Simulation summary

- wurtzite GaN (P6_3mc, no. 186), defect pair of Zn substituting for Ga and a Ga vacancy, spin magnetic moments of 0 and 1 μB in charge states 0 and -1, respectively, metastable in charge state -1: r2SCAN (remark: the same atoms are lower as another defect; a lower electronic state was found; such values missed their lab check) emission width at 0 K (hole capture at charge -1) 0.38 eV
- cubic MgO (Fm-3m, no. 225), Nb substituting for Mg, total magnetic moment 1 μB for q = +2 and 2 μB for q = +1: DD-r²SCAN (remark: such values missed their lab check) emission width at 0 K (electron capture at charge +2) 0.80 eV